Calculated properties

Task: estimate the PBE+U result for BiFe2Sr5O10 (I4/mmm, #139).
Answer: maximum local spin moment 4.080 μB

Q: What does r2SCAN meta-GGA give for a sheet of SnGeRhVTe6?
A: The maximum local spin moment is 1.879 μB.

Q: What does PBE+U give for Fe2ScSrO5 (Pmma, #51)?
A: The maximum local spin moment is 4.220 μB.

Task: estimate the r2SCAN meta-GGA result for NiFe11 (P-6m2, #187).
Answer: maximum local spin moment 2.795 μB

Q: What does r2SCAN meta-GGA give for V4Ag3LiO12 (Cm, #8)?
A: The maximum local spin moment is 0.000 μB.

Task: estimate the DFT (PBE) result for chromium(III) tantalate (Cmmm, #65) (-3% equibiaxial strain in (001)).
Answer: maximum local spin moment 2.770 μB, elastic strain energy 25.87 meV atom⁻¹ and average of the two in-plane principal stresses (tension taken as positive) -12.63 GPa

Q: What does DFT (PBE) give for rhombohedral bismuth iron oxide (R3c, #161) (external pressure of 3 GPa)?
A: The maximum local spin moment is 3.673 μB.
Experiment gives BiFeO3 (R3c) at ambient pressure an ordered moment of 3.8 μB (for Fe, approximate).

Task: estimate the DFT (PBE) result for Cr6LuSi6 (P6/mmm, #191).
Answer: maximum local spin moment 0.000 μB